LDA on PBEsol geometries predicts that silicon atoms randomly occupying tantalum lattice sites in tantalum mononitride [Fm-3m, #225] (12% of Ta sites, equivalent to 5.8 per 100 total lattice sites) (remark: the perfect host distorts too; many defects may have changed form on relaxing) has a density of states at the Fermi level of 0.28 states/(eV atom).
r2SCAN on PBEsol geometries predicts that site-exchange disorder in zirconium trialuminide [Pm-3m, #221] (long-range order parameter S = 0.74, with 1 fully ordered and 0 fully disordered) has a density of states at the Fermi level of 0.41 states/(eV atom) and an excess energy per atom over the defect-free crystal of 0.132 eV/atom.
r²SCAN predicts that a free-standing wire, 2.16 nm across and running along [100], of scandium trialuminide [Pm-3m, #221] (wire stoichiometry Al66Sc22, 88 atoms in the 1D unit cell) has a density of states at the Fermi level of 0.355 states/(eV atom).
PBEsol + non-self-consistent spin-orbit coupling on rescaled r2SCAN geometries predicts that a free-standing wire, 1.51 nm across and running along [110], of elemental silver [Fm-3m, #225] (30 atoms per period) has a density of states at the Fermi level of 0.307 states/(eV atom).
LDA on PBEsol geometries predicts that randomly located osmium vacancy defects (V_Os) in AlOs [Pm-3m, #221] (12% of Os sites, equivalent to 6.1 per 100 total lattice sites) has a density of states at the Fermi level of 0.67 states/(eV atom).
LDA on PBEsol geometries predicts that copper atoms randomly occupying iridium lattice sites in iridium [Fm-3m, #225] (c = 2.9/100 per lattice site) has a density of states at the Fermi level of 0.90 states/(eV atom).
RPBE on rescaled r2SCAN geometries gives an isolated 0.41 nm thick (11-20) slab of osmium [P63/mmc, #194] (3-atomic-layer-thick film) (remark: functionals differ widely on its moments) a density of states at the Fermi level of 1.41 states/(eV atom).
PBEsol on rescaled r2SCAN geometries gives an isolated 3.94 nm thick (100) slab of molybdenum [Im-3m, #229] (25-atomic-layer-thick film) a density of states at the Fermi level of 0.627 states/(eV atom).